Calculated properties

Task: estimate the LAK on r2SCAN geometries result for an O atom (bonded to 2 In and 2 Ga; 3.64 Å from the defect) at interstitial H (charge +1; as a hydroxyl; nearest metals Ga at 2.3 Å, In at 2.6 Å, Ga at 2.8 Å, Ga at 2.8 Å and Ga at 2.9 Å) in a-InGaZnO (In:Ga:Zn = 1:2:1) (remark: such values missed their lab check; a learned potential made the glass).
Answer: C_Q (e²qQ/h) of ¹⁷O 1.80 MHz

Task: estimate the r2SCAN result for an O atom (bonded to 4 In; 3.83 Å from the defect) at an O vacancy holding one H (charge -1; as H on metal; the missing O was bonded to 3 In and 1 Ga; nearest metals In at 1.8 Å, Ga at 1.9 Å, In at 2.4 Å, In at 2.8 Å and In at 3.4 Å) in a-InGaZnO (In:Ga:Zn = 10:1:1) (remark: such values missed their lab check; a learned potential made the glass; it may ionize in a larger cell; metals trap two of the electrons, and in HSE06 such forms are almost never as stable as charge +1).
Answer: C_Q (e²qQ/h) of ¹⁷O 3.59 MHz and quadrupole asymmetry parameter η 0.74

Q: What does r2SCAN give for an O atom (bonded to 1 In, 1 Ga and 2 Zn; 3.21 Å from the defect) at interstitial H (charge -1; as H on metal; nearest metals In at 1.8 Å, In at 2.2 Å, Zn at 2.4 Å, Ga at 3.1 Å and Ga at 3.3 Å) in amorphous InGaZnO4 (remark: such values missed their lab check; a learned potential made the glass; usually not the lowest form at this charge; includes a lasting rearrangement of the glass; the sign means little, as η is near 1)?
A: The C_Q (e²qQ/h) of ¹⁷O is -1.09 MHz and the quadrupole asymmetry parameter η is 0.93.

Q: What does HSE06 on r2SCAN geometries give for an O atom (bonded to 2 In and 2 Zn; 3.24 Å from the defect) at an O vacancy (charge 0; the missing O was bonded to 1 In and 2 Zn; nearest metals Zn at 1.6 Å, Zn at 1.6 Å, In at 2.1 Å, Zn at 2.8 Å and In at 3.0 Å) in a-InGaZnO (In:Ga:Zn = 1:1:2) (remark: such values missed their lab check; a learned potential made the glass)?
A: The C_Q (e²qQ/h) of ¹⁷O is -2.34 MHz.

Task: estimate the LAK on r2SCAN geometries result for an O atom (bonded to 4 Zn at 1.94 to 2.06 Å) in amorphous ternary oxide containing gallium and zinc in a mole ratio of 1 to 1 (defect-free, melt-quenched sample 8) (remark: such values missed their lab check; a learned potential made the glass).
Answer: C_Q (e²qQ/h) of ¹⁷O 2.04 MHz

Q: What does HSE06 on r2SCAN geometries give for an O atom (neighbours Ga at 1.84 Å (which has 4 O), Zn at 2.04 Å (3 O), Zn at 2.06 Å (4 O), Zn at 2.10 Å (5 O); 2.65 Å from the defect) at an O vacancy (charge 0; the missing O was bonded to 1 Ga and 2 Zn; nearest metals Ga at 1.5 Å, Zn at 1.6 Å, Zn at 2.5 Å, Ga at 3.2 Å and Ga at 3.5 Å) in amorphous ternary oxide containing gallium and zinc in a mole ratio of 5 to 1 (remark: such values missed their lab check; a learned potential made the glass)?
A: The C_Q (e²qQ/h) of ¹⁷O is -4.51 MHz and the quadrupole asymmetry parameter η is 0.12.

Q: What does HSE06 on r2SCAN geometries give for an O atom (bonded to 2 In and 1 Zn; 3.96 Å from the defect) at an O vacancy (charge 0; the missing O was bonded to 2 In and 2 Zn; nearest metals In at 1.8 Å, In at 1.9 Å, Zn at 2.0 Å, Zn at 2.6 Å and Ga at 3.7 Å) in a-InGaZnO (In:Ga:Zn = 5:1:6) (remark: such values missed their lab check; a learned potential made the glass)?
A: The C_Q (e²qQ/h) of ¹⁷O is 5.10 MHz.

Task: estimate the r2SCAN result for an O atom (bonded to 1 In, 1 Ga and 2 Zn; 3.45 Å from the defect) at an O vacancy (charge +2; the missing O was bonded to 2 In and 1 Zn; nearest metals Zn at 2.3 Å, In at 2.3 Å, In at 2.8 Å, In at 3.1 Å and In at 3.2 Å) in a-InGaZnO (In:Ga:Zn = 2:1:3) (remark: such values missed their lab check; a learned potential made the glass).
Answer: C_Q (e²qQ/h) of ¹⁷O 1.94 MHz and quadrupole asymmetry parameter η 0.24

Q: What does LAK on r2SCAN geometries give for an O atom (bonded to 3 In and 1 Ga; 3.65 Å from the defect) at interstitial H (charge -1; as H on metal; nearest metals In at 1.8 Å, In at 2.0 Å, Ga at 2.4 Å, Ga at 3.3 Å and Ga at 3.6 Å) in amorphous In-Ga oxide (In:Ga = 2:1) (remark: such values missed their lab check; a learned potential made the glass; usually not the lowest form at this charge)?
A: The C_Q (e²qQ/h) of ¹⁷O is -0.86 MHz.

Q: What does HSE06 on r2SCAN geometries give for an O atom (bonded to 4 Ga; 3.95 Å from the defect) at an O vacancy (charge 0; the missing O was bonded to 4 Ga; nearest metals Ga at 1.2 Å, Ga at 1.7 Å, Ga at 2.2 Å, Ga at 2.5 Å and Ga at 3.5 Å) in amorphous Ga2O3 (remark: such values missed their lab check; a learned potential made the glass)?
A: The C_Q (e²qQ/h) of ¹⁷O is 3.08 MHz.

Task: estimate the r2SCAN result for an O atom (bonded to 2 In and 2 Zn; 3.62 Å from the defect) at an O vacancy (charge +2; the missing O was bonded to 3 In; nearest metals In at 2.5 Å, In at 2.6 Å, In at 3.0 Å, Zn at 3.2 Å and Zn at 3.4 Å) in a-InGaZnO (In:Ga:Zn = 3:1:2) (remark: such values missed their lab check; a learned potential made the glass).
Answer: C_Q (e²qQ/h) of ¹⁷O -2.36 MHz and quadrupole asymmetry parameter η 0.38

Q: What does LAK on r2SCAN geometries give for an O atom (bonded to 2 In and 2 Zn at 2.05 to 2.12 Å) in amorphous ternary oxide containing indium and zinc in a mole ratio of 1 to 1 (defect-free, melt-quenched sample 5) (remark: such values missed their lab check; a learned potential made the glass)?
A: The C_Q (e²qQ/h) of ¹⁷O is -2.75 MHz.

Task: estimate the r2SCAN result for an O atom (bonded to 2 In and 1 Zn; to 2 In, 1 Ga and 1 Zn without the defect; 2.93 Å from the defect) at an O vacancy (charge 0; the missing O was bonded to 2 Ga and 1 Zn; nearest metals Ga at 1.3 Å, Zn at 1.9 Å, Ga at 2.7 Å, Zn at 2.8 Å and In at 3.4 Å) in a-InGaZnO (In:Ga:Zn = 2:1:2) (remark: such values missed their lab check; a learned potential made the glass; includes a lasting rearrangement of the glass).
Answer: C_Q (e²qQ/h) of ¹⁷O 4.85 MHz and quadrupole asymmetry parameter η 0.37

Task: estimate the HSE06 on r2SCAN geometries result for an O atom (bonded to 1 In and 2 Ga; 3.87 Å from the defect) at interstitial H (charge -1; as a hydroxyl; nearest metals Ga at 2.3 Å, Ga at 2.4 Å, Ga at 2.6 Å, Ga at 3.0 Å and In at 3.3 Å) in amorphous ternary oxide containing indium and gallium in a mole ratio of 1 to 2 (remark: such values missed their lab check; a learned potential made the glass; metals trap two of the electrons, and in HSE06 such forms are almost never as stable as charge +1).
Answer: C_Q (e²qQ/h) of ¹⁷O 4.67 MHz

Q: What does LAK on r2SCAN geometries give for an O atom (bonded to 3 Ga at 1.83 to 1.94 Å) in amorphous Ga-Zn oxide (Ga:Zn = 2:1) (defect-free, quenched sample 6) (remark: such values missed their lab check; a learned potential made the glass)?
A: The C_Q (e²qQ/h) of ¹⁷O is 5.86 MHz.

Q: What does HSE06 on r2SCAN geometries give for an O atom (bonded to 3 In and 1 Ga; to 2 In and 1 Ga without the defect; 3.89 Å from the defect) at an O vacancy (charge +2; the missing O was bonded to 3 In and 1 Zn; nearest metals In at 2.3 Å, In at 2.3 Å, Zn at 2.5 Å, In at 2.5 Å and Ga at 3.4 Å) in amorphous In-Ga-Zn oxide (In:Ga:Zn = 3:2:1) (remark: such values missed their lab check; a learned potential made the glass; includes a lasting rearrangement of the glass)?
A: The C_Q (e²qQ/h) of ¹⁷O is 3.08 MHz.